Simulation summary

[r2SCAN meta-GGA] La₂Ag₃Zn₄In in P4̄m2, #115: cell volume per atom = 21 Å^3/atom
[r2SCAN meta-GGA] La4CoZn in P21/m: cell volume per atom = 29 Å^3/atom
[r2SCAN+rVV10] HgIn₄I₂Cl₂ in C2/m, #12: cell volume per atom = 33 Å^3/atom
[r2SCAN meta-GGA] PdPtAuIn in F-43m: cell volume per atom = 17 Å^3/atom
[r2SCAN meta-GGA] CmFeAsO in P4/nmm: cell volume per atom = 17 Å^3/atom
[r2SCAN meta-GGA] Sc₂WC₃ in Pbam, #55: cell volume per atom = 12 Å^3/atom
[r2SCAN meta-GGA] Rb₂Tl₃OsO₆ in C2/m, #12: cell volume per atom = 19 Å^3/atom
[r2SCAN meta-GGA] CrRh₆Ga in P4/mmm, #123: cell volume per atom = 14 Å^3/atom
[r2SCAN meta-GGA] K2Pt3US6 in Fmmm: cell volume per atom = 24 Å^3/atom
[r2SCAN+rVV10] Fr₂TcBr₆ in Fm3̄m, #225: cell volume per atom = 35 Å^3/atom
[r2SCAN+rVV10] SrIn2Se4 in Fddd: cell volume per atom = 29 Å^3/atom
[r2SCAN+U] Rb₃NiNp₂O₉ in P3̄m1, #164: cell volume per atom = 15 Å^3/atom